Simulation summary

crystal & functional & remark & result \\
\hline
O$_{2}$ substituting for S in freestanding monolayer 2H-MoS$_{2}$ & rev-vdW-DF2 & not checked against measurements & neutral-defect formation energy versus O$_{2}$(g) and α-S -1.92 eV \\
N on S's site in free-standing monolayer WS2 (2H) under 4% biaxial tension & rev-vdW-DF2 & not checked against measurements & neutral-defect formation energy versus N$_{2}$(g) and α-S 1.81 eV \\
W-substitutional Cr in freestanding ML 2H-WSe$_{2}$ & HSE06 hybrid DFT & a hybrid suits the metal reservoir poorly; a lower bound, as the guest's own compounds aren't counted; not checked against measurements & formation energy of the neutral defect under W-rich conditions, with μ_Cr referenced to bcc Cr 1.17 eV; formation energy of the neutral defect under Se-rich conditions, with μ_Cr referenced to bcc Cr -0.77 eV \\
Mo-substitutional Zr in freestanding ML 2H-MoSe$_{2}$ & HSE06 hybrid DFT & not checked against measurements & neutral-state formation energy with hcp zirconium and body-centred cubic molybdenum as the reference phases -0.61 eV \\
tantalum atom replacing molybdenum next to a missing tellurium atom in a free-standing 2H-MoTe$_{2}$ monolayer & HSE06 hybrid DFT & a lower bound, as the guest's own compounds aren't counted; not checked against measurements & formation energy of the neutral defect under Mo-rich conditions, with μ_Ta referenced to bcc Ta 1.67 eV; formation energy of the neutral defect under Te-rich conditions, with μ_Ta referenced to bcc Ta 1.17 eV \\
Sn on B's site beside Cl on N's site in free-standing monolayer h-BN & HSE06 hybrid DFT & depends on the cell's size; not checked against measurements & formation energy when neutral (from α-Sn, Cl2 gas, α-B and N2 gas) 7.06 eV \\